Computed values

DFT (r2SCAN) gives Ti₃Mn₃Si₂As (P6̄2m) a shear modulus of 88 GPa and a Young's modulus of 213 GPa.
DFT (r2SCAN) gives Hf₅MnSb₃ (P6₃/mcm) a shear modulus of 52 GPa and a Young's modulus of 138 GPa.
DFT (r2SCAN) predicts that BaPbLa₂Ni₂Ru₂O₁₂ (R3̄) has a shear modulus of 66 GPa and a Young's modulus of 175 GPa.
DFT (r2SCAN) predicts that RaMn2N2 (I4/mmm) has a shear modulus of 47 GPa and a Young's modulus of 121 GPa.